TPSS predicts that Mg_Cd in CdSn2As2 (cadmium tin arsenide) [R-3m, No. 166] (25% Mg doping) has a DOS within ~0.4 eV of EF of 0.280 states/eV per atom.